When the reaction Si-H + H2 → Si-H + H2 of one molecule with one Si-H bond in Si36N22C28H54 model of a-SiCN:H at 39 at% H (at one 1.48 Å bond picked as typical, with the attacked Si bonded to 1 H, 1 N and 2 C, and the leaving H to 1 Si, in the product) is calculated with r2SCAN+rVV10 (remark: the glass is a bond-switching model), the interatomic distance from the attacked Si center to the attacking H of the reacting molecule is 1.48 angstrom.